Computed values

- NbCoPd in Imm2, orthorhombic: AM05 DOS within ~0.4 eV of EF 0.916 states/eV per atom
- manganese diselenide in P63/mmc, hexagonal: r²SCAN+SOC (remark: not the ground state) magnetic moment per atom 1.00 μ_B/atom; vs measured: MnSe2 (P-3m1): saturation moment per atom = 1.3 μB (monolayer, film, approximate, MBE-grown on GaSe-seeded GaAs)